According to r2SCAN, La2Pt6Si (space group C2/m) has a lanthanum 5d occupation number per atom of 2.1, a centre of gravity of the occupied La 5d states with respect to the Fermi energy of -3.56 eV, a lanthanum 4f occupation number per atom of 0.2, a centre of gravity of the occupied La 4f states with respect to the Fermi energy of -2.78 eV, a platinum 5d occupation number per atom of 9.0 and a centre of gravity of the occupied Pt 5d states with respect to the Fermi energy of -3.48 eV.
At the r2SCAN level, SrMg2MoN4 (space group Pmn21) shows a molybdenum 4d occupation number per atom of 3.8, a Mo 4d-band center vs. VBM (occupied states) of -3.32 eV, a nitrogen 2p occupation number per atom of 4.5 and a N 2p-band center vs. VBM (occupied states) of -1.79 eV.
At the r²SCAN+rVV10 level, CsRbAuSb (space group P21/m) shows a cesium 5p occupation number per atom of 6.0, a Cs 5p-band center vs. VBM (occupied states) of -9.90 eV, a rubidium 4p occupation number per atom of 6.0, a Rb 4p-band center vs. VBM (occupied states) of -12.20 eV, a gold 5d occupation number per atom of 9.8 and an Au 5d-band center vs. VBM (occupied states) of -3.80 eV.
At the r2SCAN level, orthorhombic CaS4Sc3 (space group Cmmm, #65) shows a scandium 3d occupation number per atom of 1.9, a sulfur 3p occupation number per atom of 4.9 and a centre of gravity of the occupied S 3p states with respect to the Fermi energy of -5.37 eV.
According to r²SCAN+rVV10, tetragonal potassium hexachlorostannate(IV) (space group P4/mnc, #128) has a potassium 3p occupation number per atom of 6.0, a K 3p-band center vs. VBM (occupied states) of -11.30 eV, a tin 5s occupation number per atom of 1.0, a Sn 5s-band center vs. VBM (occupied states) of -7.57 eV, a tin 5p occupation number per atom of 1.8 and a chlorine 3p occupation number per atom of 5.5.
At the r²SCAN+rVV10 level, CsCeSiSe4 (space group P212121) shows a cesium 5p occupation number per atom of 6.0, a Cs 5p-band center vs. VBM (occupied states) of -8.84 eV, a cerium 5d occupation number per atom of 1.7, a cerium 4f occupation number per atom of 1.2, a Ce 4f-band center vs. VBM (occupied states) of -0.25 eV and a silicon 3p occupation number per atom of 2.3.
At the r2SCAN level, rhombohedral CeNPZn (space group R-3m, #166) shows a cerium 5d occupation number per atom of 1.9, a Ce 5d-band center vs. VBM (occupied states) of -3.13 eV, a cerium 4f occupation number per atom of 1.0, a Ce 4f-band center vs. VBM (occupied states) of -1.46 eV, a zinc 3d occupation number per atom of 10 and a Zn 3d-band center vs. VBM (occupied states) of -7.10 eV.
According to r²SCAN+rVV10, orthorhombic CsH5N2O6S2 (space group P212121, #19) has a cesium 5p occupation number per atom of 6.0, a Cs 5p-band center vs. VBM (occupied states) of -5.55 eV, a nitrogen 2p occupation number per atom of 4.2, a N 2p-band center vs. VBM (occupied states) of -5.54 eV, a hydrogen 1s occupation number per atom of 0.5 and a H 1s-band center vs. VBM (occupied states) of -7.42 eV.